{"compound": "free-standing (100) slab of tetragonal (P42/nmc) HfO2 with 8 cation layers", "system": "indexing cell 3.6 Å × 3.6 Å × 5.2 Å, H2O uptake of 4 per 37 Å² per side", "method": "r²SCAN+rVV10", "remark": "not checked against measurements; it may have no barrier to the lower form; only metastable", "energy relative to the bulk monoclinic (P21/c) phase and free H2O at 0 K [meV per cation]": -22.6, "energy above the lowest structure found for this film [meV per cation]": 13}
{"compound": "a free-standing (201) film of 8 cation layers cut from antipolar orthorhombic (Pbca) Hf0.5Zr0.5O2", "system": "indexed on a 10.0 × 5.2 × 5.1 Å cell, Hf and Zr in alternate planes, with 3 H2O taken up on each face per 75 Å² cell", "method": "PBEsol on r²SCAN+rVV10 geometries", "remark": "not checked against measurements", "energy relative to the bulk monoclinic (P21/c) phase and free H2O at 0 K [meV per cation]": 172.3, "energy of the crystal that it was cut from relative to the bulk monoclinic (P21/c) phase [meV per cation]": 40.9}